Task: estimate the r²SCAN result for orthorhombic La₃AsO₆ (Cmc2₁, #36).
Answer: electrons per atom (filled shells, As 4p) 1.7, band centre from the valence band top (filled shells, As 4p) -3.99 eV, electrons per atom (filled shells, O 2p) 4.8 and band centre from the valence band top (filled shells, O 2p) -2.38 eV